Simulation summary

HgCdS2 [P63mc], (10-10) surface, 7.2 Å film by DFT (PBEsol) -> mean distance to the nearest neighbour 2.444 Å, distance between the film's outermost nuclei 6.702 Å, shortest distance between two atoms 2.402 Å
Ta2O5 (tantala) [#65], (010) surface, d_slab = 6.6 Å by DFT (PBE) -> mean distance to the nearest neighbour 1.939 Å, distance between the film's outermost nuclei 4.551 Å, shortest distance between two atoms 1.892 Å
Al3GaN2P2 [#156] by DFT (PBEsol) -> density 3.290 g/cm³, mean distance to the nearest neighbour 2.030 Å, lattice constant a 3.478 Å, lattice constant c 11.60 Å, mean distance from Al to its nearest neighbour 1.950 Å, mean distance from Ga to its nearest neighbour 2.084 Å
TiVO3 [#161] by DFT (r2SCAN) (remark: not the ground state) -> lattice constant a 5.047 Å, lattice constant c 14.13 Å
NbAs2 (niobium diarsenide) [#139] by DFT (PBE) -> lattice constant a 3.439 Å, lattice constant c 8.600 Å
CdGa2 [#164], zinc-on-gallium substitution (Zn_Ga), site fraction 1/18 by DFT (PBE) (remark: doubtful) -> density of states within about 0.4 eV of the Fermi level 0.343 states/eV per atom
K4NaCl5 [#71] by HSE06@PBE -> calculated band gap 6.41 eV
NiAl (nickel monoaluminide) [#123], copper-on-nickel substitution (Cu_Ni), doped at 1 in 16, biaxially strained by -1% in the (001) plane by DFT (PBE) -> substitution energy 0.81 eV
NaLiSe [#216] by DFT (PBE) -> static dielectric constant 8.7
Hf4P2Se3SCl2, freestanding sheet by hybrid DFT (HSE06) (remark: doubtful) -> ionization energy 5.66 eV
sinoite (disilicon dinitride oxide) by DFT (PBEsol) -> calculated band gap 5.24 eV
MoS2 (molybdenum disulphide), neutral sulfur vacancy (V_S) in a sheet, supercell size: 36 atoms by hybrid DFT (HSE06) -> calculated widest gap near the Fermi level 1.652 eV, calculated gap between filled and empty levels 1.652 eV